DFT results

PET-OMat-S (machine-learned potential) run on Zn2YBaGe2 (space group No. 164) finished: shear modulus (Hill average) = 37.58 GPa, Young's modulus (Hill average) = 91.26 GPa, elastic constant C11 = 119.3 GPa, elastic constant C12 = 17.22 GPa, elastic constant C13 = 34.68 GPa, elastic constant C33 = 73.09 GPa
PET-OMat-S (machine-learned potential) run on Zn4Ca5Sr (space group No. 123) finished: shear modulus (Hill average) = 16.52 GPa, Young's modulus (Hill average) = 40.34 GPa, elastic constant C11 = 47.90 GPa, elastic constant C12 = 11.63 GPa, elastic constant C13 = 14.76 GPa, elastic constant C33 = 39.25 GPa
PET-MAD-S 1.6 (machine-learned potential) run on Pd2PtGe4 (space group No. 166) finished: shear modulus (Hill average) = 32.39 GPa, Young's modulus (Hill average) = 88.59 GPa, elastic constant C11 = 142.7 GPa, elastic constant C12 = 95.36 GPa, elastic constant C13 = 83.13 GPa, elastic constant C33 = 202.0 GPa
MACE-MPA-0 (machine-learned potential) run on CuSrBaO3 (space group No. 15) finished: shear modulus (Hill average) = 46.37 GPa, Young's modulus (Hill average) = 118.3 GPa, highest zone-centre vibration of the computed cell = 457.8 cm⁻¹, energy of mixing from Ba2CuO3 and Sr2CuO3 in the Immm structure = 26.69 meV/atom, Poisson's ratio (Hill average) = 0.276, longitudinal speed of sound in a polycrystal = 5.118 km/s
MACE-MPA-0+D3(BJ) (machine-learned potential) run on Ga3AlZn2Se8 (space group No. 166) finished: shear modulus (Hill average) = 28.68 GPa, Young's modulus (Hill average) = 76.67 GPa, highest zone-centre vibration of the computed cell = 322.5 cm⁻¹, energy of mixing from ZnGa2Se4 and ZnAl2Se4 in the Fd-3m structure = -1.134 meV/atom, Poisson's ratio (Hill average) = 0.337, longitudinal speed of sound in a polycrystal = 4.587 km/s
r2SCAN meta-GGA run on CdHg2Se3 (space group Cmc21) finished: shear modulus (Hill average) = 13.54 GPa, Young's modulus (Hill average) = 37.27 GPa, energy of mixing from CdSe and HgSe in the P63mc structure = 4.581 meV/atom, Poisson's ratio (Hill average) = 0.376, longitudinal speed of sound in a polycrystal = 3.111 km/s, transverse speed of sound in a polycrystal = 1.386 km/s
EAM (force field) run on Ni4PdCo3 (space group No. 160) finished: shear modulus (Hill average) = 66.24 GPa, Young's modulus (Hill average) = 176.3 GPa, elastic constant C11 = 284.4 GPa, elastic constant C12 = 128.4 GPa, elastic constant C13 = 107.7 GPa, elastic constant C33 = 306.6 GPa
DFT-LDA run on GaAl3Sb4 (space group No. 215) finished: shear modulus (Hill average) = 32.82 GPa, Young's modulus (Hill average) = 82.51 GPa, elastic constant C11 = 87.57 GPa, elastic constant C12 = 41.12 GPa, elastic constant C44 = 41.38 GPa, Poisson's ratio (Hill average) = 0.257
rVV10 run on Mo2SSe2Te (space group No. 187) finished: shear modulus (Hill average) = 30.79 GPa, Young's modulus (Hill average) = 76.38 GPa, elastic constant C11 = 158.7 GPa, elastic constant C12 = 39.93 GPa, elastic constant C13 = 13.97 GPa
SevenNet-0 (machine-learned potential) run on IrMn2O4 (space group No. 65) finished: shear modulus (Hill average) = 30.85 GPa, Young's modulus (Hill average) = 83.00 GPa, highest zone-centre vibration of the computed cell = 462.4 cm⁻¹, Poisson's ratio (Hill average) = 0.345, longitudinal speed of sound in a polycrystal = 4.392 km/s, transverse speed of sound in a polycrystal = 2.136 km/s
DFT (PBEsol) run on MgPo (space group No. 216) finished: shear modulus (Hill average) = 9.52 GPa, Young's modulus (Hill average) = 25.92 GPa, elastic constant C11 = 38.75 GPa, elastic constant C12 = 27.30 GPa, elastic constant C44 = 13.38 GPa, Poisson's ratio (Hill average) = 0.361
GFN1-xTB (tight binding) run on 2H-SiC finished: shear modulus (Hill average) = 132.9 GPa, Young's modulus (Hill average) = 327.2 GPa, elastic constant C11 = 396.5 GPa, elastic constant C12 = 121.8 GPa, elastic constant C13 = 80.01 GPa, elastic constant C33 = 469.4 GPa [measured: SiC (phase not stated): shear modulus = 192 GPa, Young's modulus = 420 GPa (297 K, CVD)]
MACE-MPA-0 (machine-learned potential) run on AuAg4Sn (space group Amm2) finished: shear modulus (Hill average) = 18.39 GPa, Young's modulus (Hill average) = 50.68 GPa, Poisson's ratio (Hill average) = 0.378, longitudinal speed of sound in a polycrystal = 2.945 km/s, transverse speed of sound in a polycrystal = 1.306 km/s, elastic Debye temperature = 163.9 K
HSEsol run on GaInSc4Y2C2 (space group No. 139) (remark: doubtful: differences from other cells or methods may come from unequal k-meshes, smearings or other settings) finished: shear modulus (Hill average) = 88.29 GPa, Young's modulus (Hill average) = 206.0 GPa
r2SCAN meta-GGA run on Cs3BAs2 (space group No. 15) finished: shear modulus (Hill average) = 6.38 GPa, Young's modulus (Hill average) = 16.70 GPa, Poisson's ratio (Hill average) = 0.309, longitudinal speed of sound in a polycrystal = 2.438 km/s, transverse speed of sound in a polycrystal = 1.282 km/s, elastic Debye temperature = 124.9 K
r2SCAN meta-GGA run on delafossite ScCuO2 (space group No. 166) finished: shear modulus (Hill average) = 49.36 GPa, Young's modulus (Hill average) = 133.4 GPa, elastic constant C11 = 224.4 GPa, elastic constant C12 = 72.44 GPa, elastic constant C13 = 105.8 GPa, elastic constant C33 = 395.3 GPa
PET-OMat-S (machine-learned potential) run on Fe4Co7Pt3 (space group P4mm) finished: shear modulus (Hill average) = 78.58 GPa, Young's modulus (Hill average) = 206.3 GPa, elastic constant C11 = 261.2 GPa, elastic constant C12 = 124.0 GPa, elastic constant C13 = 163.5 GPa, elastic constant C33 = 225.6 GPa
PET-MAD-S 1.6 (machine-learned potential) run on Zr2Hf6C4N (space group No. 12) finished: shear modulus (Hill average) = 109.8 GPa, Young's modulus (Hill average) = 262.3 GPa, highest zone-centre vibration of the computed cell = 628.3 cm⁻¹, energy of mixing from Hf8C4N and Zr8C4N in the R-3m structure = -0.729 meV/atom, Poisson's ratio (Hill average) = 0.194, longitudinal speed of sound in a polycrystal = 5.120 km/s
MACE-MPA-0 (machine-learned potential) run on InTi8 (space group No. 139) finished: shear modulus (Hill average) = 42.29 GPa, Young's modulus (Hill average) = 112.9 GPa, elastic constant C11 = 173.6 GPa, elastic constant C12 = 68.33 GPa, elastic constant C13 = 102.3 GPa, elastic constant C33 = 130.4 GPa
PET-OMAD-S+D3(BJ) (machine-learned potential) run on Li2PdI6 (space group P-31m) finished: shear modulus (Hill average) = 9.11 GPa, Young's modulus (Hill average) = 23.85 GPa, elastic constant C11 = 38.90 GPa, elastic constant C12 = 13.69 GPa, elastic constant C13 = 11.79 GPa, elastic constant C33 = 35.04 GPa
MACE-MPA-0 (machine-learned potential) run on Zn2AuSrGe (space group No. 42) finished: shear modulus (Hill average) = 24.73 GPa, Young's modulus (Hill average) = 65.58 GPa, elastic constant C11 = 94.29 GPa, elastic constant C12 = 32.03 GPa, elastic constant C13 = 55.67 GPa, elastic constant C33 = 96.04 GPa
SevenNet-l3i5+D3(BJ) (machine-learned potential) run on HgSnSe2 (space group No. 160) finished: shear modulus (Hill average) = 4.91 GPa, Young's modulus (Hill average) = 13.87 GPa, elastic constant C11 = 35.78 GPa, elastic constant C12 = 21.36 GPa, elastic constant C13 = 19.36 GPa, elastic constant C33 = 45.96 GPa
rVV10 run on ThBrCl (space group No. 11) finished: shear modulus (Hill average) = 17.11 GPa, Young's modulus (Hill average) = 43.55 GPa, Poisson's ratio (Hill average) = 0.273
r2SCAN meta-GGA run on BaCaAs2 (space group P-6m2) finished: shear modulus (Hill average) = 25.62 GPa, Young's modulus (Hill average) = 63.97 GPa, elastic constant C11 = 75.89 GPa, elastic constant C12 = 32.01 GPa, elastic constant C13 = 21.12 GPa, elastic constant C33 = 80.92 GPa
DFT-LDA run on PoSbBr (space group No. 156) finished: shear modulus (Hill average) = 18.78 GPa, Young's modulus (Hill average) = 47.92 GPa, elastic constant C11 = 66.49 GPa, elastic constant C12 = 20.35 GPa, elastic constant C13 = 25.07 GPa, elastic constant C33 = 48.91 GPa
EAM (force field) run on Fe2CoAl (space group F-43m) finished: shear modulus (Hill average) = 70.70 GPa, Young's modulus (Hill average) = 183.2 GPa, elastic constant C11 = 209.4 GPa, elastic constant C12 = 119.1 GPa, elastic constant C44 = 95.52 GPa, Poisson's ratio (Hill average) = 0.295
PET-OMat-S (machine-learned potential) run on BiAgNi6 (space group No. 123) finished: shear modulus (Hill average) = 51.48 GPa, Young's modulus (Hill average) = 138.9 GPa, elastic constant C11 = 240.1 GPa, elastic constant C12 = 92.45 GPa, elastic constant C13 = 128.4 GPa, elastic constant C33 = 202.5 GPa
EAM (force field) run on AuCo2Zr2 (space group No. 127) (remark: doubtful: it relaxed to a cell whose proportions differ from the given one's by over 8%) finished: shear modulus (Hill average) = 33.59 GPa, Young's modulus (Hill average) = 93.77 GPa, elastic constant C11 = 180.8 GPa, elastic constant C12 = 119.3 GPa, elastic constant C13 = 147.4 GPa, elastic constant C33 = 167.0 GPa
MACE-MPA-0 (machine-learned potential) run on Bi2Hf4SbP (space group No. 164) finished: shear modulus (Hill average) = 48.84 GPa, Young's modulus (Hill average) = 127.5 GPa, elastic constant C11 = 149.0 GPa, elastic constant C12 = 74.54 GPa, elastic constant C13 = 97.27 GPa, elastic constant C33 = 152.0 GPa
PET-OMat-S (machine-learned potential) run on In4Au4Cu3Co (space group No. 10) finished: shear modulus (Hill average) = 34.10 GPa, Young's modulus (Hill average) = 90.31 GPa, highest zone-centre vibration of the computed cell = 227.7 cm⁻¹, energy of mixing from CuAuIn and CoAuIn in the Imma structure = -1.865 meV/atom, Poisson's ratio (Hill average) = 0.324, longitudinal speed of sound in a polycrystal = 3.508 km/s
PET-OMat-S (machine-learned potential) run on chalcopyrite ZnGeSb2 finished: shear modulus (Hill average) = 20.87 GPa, Young's modulus (Hill average) = 53.89 GPa, elastic constant C11 = 59.25 GPa, elastic constant C12 = 34.04 GPa, elastic constant C13 = 34.30 GPa, elastic constant C33 = 63.26 GPa
MACE-MPA-0 (machine-learned potential) run on MgZn4S4Se (space group Imm2) finished: shear modulus (Hill average) = 27.07 GPa, Young's modulus (Hill average) = 71.22 GPa, Poisson's ratio (Hill average) = 0.316, longitudinal speed of sound in a polycrystal = 5.133 km/s, transverse speed of sound in a polycrystal = 2.665 km/s, elastic Debye temperature = 319.4 K